| compound | symmetry | theory | remark | formation energy [eV per atom] |
|---|---|---|---|---|
| NiRu4Zr5 | P4/mmm | PET-OMat-S (machine-learned potential) | - | -0.58 |
| In2AsBi | I-42d | SevenNet-l3i5 (machine-learned potential) | - | -0.08 |
| Ni2Co3Fe | C2/m | GGA-PBEsol | - | 0.00 |
| Sn2NiRuTa2 | I-42d | MACE-MPA-0 (machine-learned potential) | - | -0.14 |
| Ge3Sn2Pb3 | Fmm2 | HSE | doubtful: it includes the strain energy of another functional's geometry | 0.20 |
| Rb6AsBi | P-6m2 | r²SCAN+rVV10 | doubtful: it includes the strain energy of another functional's geometry | -0.43 |
| Y4LaCa3C16 | I4mm | r²SCAN | - | -0.34 |
| KHI2 | I4/mcm | vdW-DF3-opt1 | - | -1.02 |
| ZnSnPAs | I212121 | GGA-PBEsol | - | -0.17 |
| InAl3Zr8 | Imm2 | GGA-PBEsol | - | -0.35 |
| InLaMgSr | P4mm | r²SCAN | - | -0.34 |
| InPdTiMg | P4mm | optB88-vdW | - | -0.39 |